Computed values

[r2SCAN+rVV10 shifted to the HSE06 gap] CsSbP2S7 in C2: onset of direct absorption at 1 per μm = 2.93 eV, calculated onset above band gap = 0.16 eV, onset of direct absorption at 10 per μm = 3.02 eV, direct absorption at 589 nm = 0.00 per μm, efficiency of an ideal solar cell 0.5 μm thick by direct absorption = 5.1 %
[r2SCAN+U shifted to the HSE06 gap] V3FeZn2O8 in R-3m: refractive index at 589 nm (across c) = 2.58, refractive index at 589 nm (along c) = 2.40
[r2SCAN+U] InTaVO6 in C2/c: electrons per atom (filled shells, V 3d) = 2.9, band centre from the valence band top (filled shells, V 3d) = -3.55 eV, electrons per atom (filled shells, O 2p) = 4.9, band centre from the valence band top (filled shells, O 2p) = -3.63 eV
[r2SCAN+U] V2CrO6 in C2/m: magnetisation = 0.49 T, spin polarisation at Fermi level = 100 %
[DFT-r2SCAN] dinickel boride in C2/m: states at the Fermi level = 0.43 per eV per atom
[DFT-r2SCAN] Ta4Nb3Mo in P4/mmm: width of hyperbolic range = 0.00 eV, mean interband ε2 from 800 to 2500 nm = 16
[DFT-r2SCAN] CeIn3S6 in P21/m: site moments (Ce) = 0.98 μB
[r2SCAN+U] In2Co2O7 in I41/amd: formation energy = -1.36 eV/atom
[r2SCAN+U] NpFeO4 in P21/c: sizes of spin moments (with spin-orbit coupling, Fe) = 3.47 μB, sizes of spin moments (with spin-orbit coupling, Np) = 0.97 μB
[r2SCAN+rVV10 shifted to the HSE06 gap] ScPSe2S2 in P-1: calculated onset above band gap = 0.21 eV, onset of direct absorption at 10 per μm = 3.31 eV, direct absorption at 589 nm = 0.00 per μm, efficiency of an ideal solar cell 0.5 μm thick by direct absorption = 12.3 %
[DFT-r2SCAN] Al4Ni3 in Ia-3d: formation energy = -0.65 eV/atom
[DFT-r2SCAN] Th3Cu2S7 in P63: energy above hull = 0.0 meV/atom, cohesive energy = 5.68 eV/atom, density = 6.90 g/cm³, formation energy with spin-orbit coupling = -1.817 eV/atom
[r2SCAN+U+rVV10 shifted to the HSE06 gap] CoMn2O6 in Cmce: onset of direct absorption at 1 per μm = 2.96 eV, calculated onset above band gap = 0.35 eV, onset of direct absorption at 10 per μm = 3.15 eV, direct absorption at 589 nm = 0.00 per μm, efficiency of an ideal solar cell 0.5 μm thick by direct absorption = 4.8 %
[DFT-r2SCAN] Ga2Au2La in I4/mmm: width of hyperbolic range = 0.00 eV, mean interband ε2 from 800 to 2500 nm = 31
[DFT-r2SCAN] Ga3Pd4Ba2Si in P-4m2: plasma frequency = 4.13 eV, rms Fermi velocity = 5.00 ×10⁵ m/s, resistivity times mean free path = 15.7 ×10⁻¹⁶ Ω m², lowest plasma frequency = 2.35 eV, highest plasma frequency = 4.78 eV, resistivity times mean free path along best axis = 11.9 ×10⁻¹⁶ Ω m²
[DFT-r2SCAN] Sn7Ag2Ba3 in Cmmm: states at Fermi level with spin-orbit coupling = 0.42 per eV per atom
[DFT-r2SCAN] InK5O4 in Pmmn: electron density of states mass = 0.44 m_e, effective density of conduction states at 300 K = 7.3e+18 per cm³, distance to the next conduction band = 1.95 eV, hole mass = 16 m_e, hole density of states mass = 15 m_e, effective density of valence states at 300 K = 1.4e+21 per cm³
[DFT-r2SCAN] Pd2Ba4O in I4/mmm: volume = 32.1 Å³/atom
[DFT-r2SCAN] TlAl3B4O12 in R32: hole mass (in the ab plane) = 5.5 m_e
[r2SCAN+rVV10] HgRb2BrCl3 in Immm: hole mass (along b) = 0.30 m_e, hole mass (along a) = 0.40 m_e
[r2SCAN+U] MgMo2O10P2 in P1: mean Bader charge (Mg) = 1.76 e, mean Bader charge (Mo) = 2.43 e, mean Bader charge (P) = 3.88 e, mean Bader charge (O) = -1.44 e
[r2SCAN+U] MgMn3(P2O7)2 in P21/c: field gradient Vzz (Mg) = 3.09 ×10²¹ V/m², field gradient's asymmetry (Mg) = 0.17, quadrupole coupling size (Mg) = 14.9 MHz, highest NQR line (Mg) = 4.44 MHz
[r2SCAN+U] Pu2Rb5F12 in C2/m: states at the Fermi level = 0.50 per eV per atom
[r2SCAN+rVV10] C16H6F10N2 in P-1: elastic constant (C24) = -3.7 GPa, elastic constant (C25) = -0.8 GPa, elastic constant (C26) = 5.5 GPa, elastic constant (C34) = -5.1 GPa, elastic constant (C35) = -1.2 GPa, elastic constant (C36) = 2.1 GPa